Calculated properties

1. InMo3 (space group P4/mmm): DFT (PBEsol) elastic stiffness constant C13 151.2 GPa, elastic stiffness constant C33 218.0 GPa, elastic stiffness constant C44 105.3 GPa, ν_VRH 0.318, vL (polycrystal) 5.356 km/s, S-wave velocity of the polycrystalline material 2.767 km/s
2. Ba5SSe4 (space group Immm): DFT-LDA calculated smallest valence-to-conduction band gap at the same k-point 1.952 eV
3. AuPdSn (space group Pmn21), with the lattice vectors of AuInSn: r2SCAN+SOC calculated bandgap energy 0.00 eV
4. NiPdPt8 (space group P4/m), biaxially strained by -0.8% in the (001) plane: HSEsol net magnetization 0.53 μB per atom
5. O8SnZr3 (space group P-43m): LDA (VWN) calculated bandgap energy 4.06 eV
6. strontium pyrophosphate (Sr2P2O7) (space group C2/m), +2.25% shear deformation between [001] and [010]: DSH calculated bandgap energy 9.27 eV
7. Ge3Pb2Si (space group Cm): PET-OMAD-S (machine-learned potential) formation enthalpy 0.22 eV per atom
8. BaGaIrSr (space group R3m): r2SCAN meta-GGA a-axis lattice constant 4.359 Å, lattice parameter c 25.58 Å, density 5.763 g/cm3, mean nearest-neighbor separation 2.897 Å
9. RuTa5 (space group Cmmm): HSE06 hybrid DFT average volume per atom 17.1 Å³/atom
10. Ag2S2SeSr2 (space group C2/m): DFT (PBEsol) average volume per atom 24.3 Å³/atom
11. Br6CdSi (space group R-3): HSE06 hybrid DFT (remark: doubtful: it includes the strain energy of another functional's geometry) formation enthalpy -0.72 eV per atom
12. KNO3 (space group R32): SevenNet-0 (machine-learned potential) formation enthalpy -1.05 eV per atom; vs experimental value: KNO3 (orthorhombic, Pnma): formation enthalpy -495 kJ/mol, or -1.03 eV/atom
13. zinc telluride (ZnTe) (space group P63mc): DFT (PBEsol) (remark: doubtful) mean electronic dielectric constant ε∞ 8.960, orientationally averaged refractive index in the long-wavelength limit 2.993; vs experimental value: ZnTe (F-43m): refractive index 3.1 (single crystal, at 590 nm); ZnTe (sphalerite, F-43m): electronic permittivity 7.28
14. Al4GeO10Ti (space group Amm2): MACE-MPA-0 (machine-learned potential) incompressibility 187 GPa
15. L12 Pt3Ti, under 8 GPa: PBEsol+DMFT maximum dynamically screened moment of a d shell in the paramagnetic state 0.101 μB, largest unscreened (instantaneous) d-shell local moment 1.555 μB, ratio of the quasiparticle effective mass to the band mass 1.073
16. PS2 (space group C2): HSE06+D3(BJ) (remark: without LO-TO splitting) top zone-centre optical mode 524 cm-1